## post-reaction complex for the gas-phase ligand metathesis Ti(CH3)Cl3 + BH3 → TiHCl3 + BH2CH3, spin multiplicity 1
r2SCAN-D4//ωB97X-D3(BJ) results
remark: not checked against measurements
enthalpy at 298 K relative to the separated reactants: -178.3 kJ/mol

## the reactant complex of the gas-phase abstraction Al(CH3CH(CH3)O)(CH3)2 + OH → Al(CH3CH(CH3)O)(CH2)(CH3) + H2O, doublet
ωB97M-V//ωB97X-D3(BJ) results
remark: not checked against measurements
enthalpy at 298 K relative to the separated reactants: -212.6 kJ/mol

## reactant complex of the gas-phase oxidative addition Ru(tmm)(CO)2 + NH3 → RuH(NH2)(tmm)(CO)2, singlet; tmm: trimethylenemethane
PBE0-D3(BJ)//ωB97X-D3(BJ) results
remark: not checked against measurements
enthalpy at 298 K relative to the separated reactants: -119.6 kJ/mol

## reactant complex of the gas-phase reaction Si(CH3)3(N(CH3)2) + B(OH)(OSiH3)2 → Si(CH3)3(OB(OSiH3)2) + HN(CH3)2, singlet; second reactant: a molecular model of boron's hydroxyl; surface modeled: silica
PW6B95-D3(BJ)//ωB97X-D3(BJ) results
remark: not checked against measurements
enthalpy at 298 K relative to the separated reactants: -37.0 kJ/mol

## the product complex of the gas-phase ligand exchange SiHCl3 + Al(C2H5)3 → SiHCl2CH2CH3 + Al(C2H5)2Cl, singlet
PW6B95-D3(BJ)//ωB97X-D3(BJ) results
remark: not checked against measurements
enthalpy at 298 K relative to the separated reactants: -150.2 kJ/mol

## reactant complex of the gas-phase oxidative addition Rh(C2H4)(acac) + SiH2Cl2 → RhH(SiHCl2)(C2H4)(acac), singlet; acac: acetylacetonate
PW6B95-D3(BJ)//ωB97X-D3(BJ) results
remark: not checked against measurements
enthalpy at 298 K relative to the separated reactants: -79.6 kJ/mol

## reactant complex (RC) of HfCl4(g) + cyclo[NHSiH2NHSiH2](g) → Hf(NHSiH2NHSiH2Cl)Cl3(g), singlet; second reactant: a molecular model of a silazane ring of two Si; surface modeled: silicon nitride
PBE0-D3(BJ)//ωB97X-D3(BJ) results
remark: not checked against measurements; a structure keeps a stray imaginary mode
enthalpy at 298 K relative to the separated reactants: -86.7 kJ/mol

## reactant complex of the gas-phase abstraction Co(tmeda)Cl2 + H → Co(tmeda)Cl + HCl, triplet; tmeda: tetramethylethylenediamine
ωB97M-V//ωB97X-D3(BJ) results
remark: not checked against measurements
enthalpy at 298 K relative to the separated reactants: -81.9 kJ/mol